harmonic transition-state theory on RPBE//rev-vdW-DF2 predicts that Ir(CH2CHCH2)3* + O* → Ir(CH2CHCH2)2(CH2CHCH)* + OH* on Ir(111) predosed to 7.4 O per nm² (simulation cell of 1.61 nm² in the surface plane) (remark: the barrier may be far too high, as the path may not begin at the reactant's lowest pose; may be too fast, as any rise to the separated fragments isn't counted) has a log₁₀(k1/s⁻¹), forward step, per site with θ = 1 for each adsorbed reactant, T = 200 °C of -3.6, a log₁₀(k1/s⁻¹), forward step, per site with θ = 1 for each adsorbed reactant, T = 300 °C of -0.7 and a log₁₀(k1/s⁻¹), forward step, per site with θ = 1 for each adsorbed reactant, T = 400 °C of 1.3.
harmonic transition-state theory on r2SCAN+rVV10//rev-vdW-DF2 gives MoOCl3(ads) → MoCl3(ads) + O(ads) on Mo(110) at a B precoverage of 23.2 nm⁻² (simulation cell of 1.12 nm² in the surface plane) (remark: the same calculation in rev-vdW-DF2 missed its lab check on clean surfaces' barriers; the barrier may be too high, as the path starts above the reactants' lowest state; may be too fast, as any rise to the separated fragments isn't counted) a log10 of the forward rate constant in s⁻¹ at 200 °C of 1.1, a log10 of the forward rate constant in s⁻¹ at 300 °C of 3.4, a log10 of the forward rate constant in s⁻¹ at 400 °C of 5.0 and a base-10 logarithm of the reactive sticking coefficient at 300 °C of 0.0.
harmonic transition-state theory on optB88-vdW//rev-vdW-DF2 gives the surface reaction CH2CCH(ads) + O(ads) → CHCCH(ads) + OH(ads) on Rh(100) (remark: the same calculation in rev-vdW-DF2 missed its lab check on barriers) a log₁₀(k1/s⁻¹), forward step, per site with θ = 1 for each adsorbed reactant, T = 200 °C of 2.4, a log₁₀(k1/s⁻¹), forward step, per site with θ = 1 for each adsorbed reactant, T = 300 °C of 4.2, a log₁₀(k1/s⁻¹), forward step, per site with θ = 1 for each adsorbed reactant, T = 400 °C of 5.5 and a common logarithm of the rate constant of the back reaction in s⁻¹ per site, at 300 °C and unit coverages of 5.9.
harmonic transition-state theory on RPBE//rev-vdW-DF2 gives the elementary step CH3OH* → CH3* + OH* over Ru(0001) in the presence of 2.9 preadsorbed CH2CHCH2 species per nm² (simulation cell of 1.02 nm² in the surface plane) (remark: the program warned about an electronic state; a lower path, on which other bonds change too, may exist) a log10 of the forward rate constant in s⁻¹ at 200 °C of -7.7, a log10 of the forward rate constant in s⁻¹ at 300 °C of -4.2, a log10 of the forward rate constant in s⁻¹ at 400 °C of -1.8, a common logarithm of the rate constant of the back reaction in s⁻¹ per site, at 300 °C and unit coverages of -4.7 and a log10(reaction probability per collision from the gas) at 300 °C, site blocking by the layer ignored of -19.6.